| Crystal | Space group | System | Method | Remark | Result |
|---|---|---|---|---|---|
| Sc2GeN | R-3m, #166 | neutral germanium vacancy, cell size N_atoms = 28 | TM | - | density of states within about 0.4 eV of the Fermi level 0.388 states/eV per atom |
| NbRh | P4/mmm, #123 | palladium-on-rhodium substitution, Pd doping level: 25% | HSE12s | - | density of states within about 0.4 eV of the Fermi level 0.673 states/eV per atom |
| V3Mo5N8 | P2/m | neutral Mo vacancy (site 1 of 4), 32-atom cell | DFT (PBEsol) | - | density of states within about 0.4 eV of the Fermi level 0.440 states/eV per atom |
| Ti4Co7Ge6 | Im-3m, #229 | - | HSE06 hybrid DFT | - | density of states within about 0.4 eV of the Fermi level 0.616 states/eV per atom |
| ε-Ti2N | - | - | PBEsol+SOC | - | density of states within about 0.4 eV of the Fermi level 0.503 states/eV per atom |
| Ta3NbMoS10 | Cm, #8 | chlorine-on-sulfur substitution (site 7 of 10), site fraction 1/30 | HSE06+D3(BJ) | doubtful: the cell isn't fully relaxed | density of states within about 0.4 eV of the Fermi level 0.409 states/eV per atom |
| Nb3Mo3AgAl | R3 | neutral Nb-on-Mo antisite, 32-atom cell | r2SCAN meta-GGA | - | density of states within about 0.4 eV of the Fermi level 1.026 states/eV per atom |
| HfTaS2Se2 | Cm, #8 | arsenic-on-selenium substitution (next to 3 Ta), site fraction 1/12 | optB88-vdW | - | density of states within about 0.4 eV of the Fermi level 0.326 states/eV per atom |
| Mg5CuZn4 | P4/mmm | neutral Mg-on-Zn antisite (14-fold site), 40-atom cell | DFT (PBEsol) | - | density of states within about 0.4 eV of the Fermi level 0.289 states/eV per atom |
| In7N3P3As | Cm, #8 | lead-on-indium substitution (site 3 of 7), site fraction 1/14 | optB88-vdW | - | density of states within about 0.4 eV of the Fermi level 0.134 states/eV per atom |
| Sc2Ge3S3Te3 | R3m, #160 | phosphorus-on-sulfur substitution (site 3 of 3), P doping level: 11.1% | r2SCAN meta-GGA | - | density of states within about 0.4 eV of the Fermi level 0.246 states/eV per atom |
| HfTa2WC4 | Cm, #8 | - | vdW-DF-cx | - | density of states within about 0.4 eV of the Fermi level 0.316 states/eV per atom |
| CaNbPd6 | P4/mmm | La substituting for Ca, 1 in 4 | DFT (PBEsol) | - | density of states within about 0.4 eV of the Fermi level 0.310 states/eV per atom |
| Ca2Zn3GaGe4 | P-4m2, #115 | neutral zinc vacancy (5-fold site), cell size N_atoms = 30 | HSE06 hybrid DFT | - | density of states within about 0.4 eV of the Fermi level 0.215 states/eV per atom |
| TiW3N4 | Imm2, #44 | neutral nitrogen vacancy (next to 2 Ti and 4 W), cell size N_atoms = 32 | optB88-vdW | - | density of states within about 0.4 eV of the Fermi level 0.380 states/eV per atom |
| Zr4ZnN3 | P6_3/mmc, #194 | magnesium-on-zinc substitution, site fraction 1/6 | BEEF-vdW | - | density of states within about 0.4 eV of the Fermi level 0.438 states/eV per atom |
| Pt6Pd2Cu | P-6m2, #187 | gallium-on-platinum substitution (next to 3 Cu and 9 Pt), Ga doping level: 4.17% | HSE06 hybrid DFT | doubtful | density of states within about 0.4 eV of the Fermi level 0.763 states/eV per atom |
| D022 NbAl3 | I4/mmm | Pd substituting for Al (site 1 of 2), 1 in 27 | HISS | - | density of states within about 0.4 eV of the Fermi level 0.256 states/eV per atom |
| Sc4Pd2AgGa | R-3m | neutral Ag-on-Sc antisite (14-fold site), 32-atom cell | DFT (PBEsol) | - | density of states within about 0.4 eV of the Fermi level 0.692 states/eV per atom |
| Hf3SSe3Te2 | P3m1, #156 | chlorine-on-sulfur substitution, site fraction 1/4 | vdW-DF-cx | - | density of states within about 0.4 eV of the Fermi level 0.276 states/eV per atom |
| WAl5 | P-1, #2 | neutral aluminum vacancy (next to 9 Al and 3 W), cell size N_atoms = 36 | DFT (PBEsol) | - | density of states within about 0.4 eV of the Fermi level 0.206 states/eV per atom |
| Sc5Ge3 | Fmmm, #69 | neutral scandium vacancy (11-fold site), cell size N_atoms = 32 | HSE06 hybrid DFT | - | density of states within about 0.4 eV of the Fermi level 0.573 states/eV per atom |
| Pt8AgPd3Ge4 | Cm, #8 | - | DFT (PBEsol) | - | density of states within about 0.4 eV of the Fermi level 0.336 states/eV per atom; energy of mixing from Pt2PdGe and Pt2AgGe in the C2/m structure 1.360 meV/atom |
| Hf5Ge3 | P6_3/mcm, #193 | tantalum-on-hafnium substitution (15-fold site), site fraction 1/20 | rev-vdW-DF2 | - | density of states within about 0.4 eV of the Fermi level 0.523 states/eV per atom |